Calculated properties

Task: estimate the PBE+D3(BJ) result for Mg2ZnSi3N6 (space group Cm).
Answer: mixing energy relative to ZnSiN2 and MgSiN2 in the R3m structure -9.814 meV/atom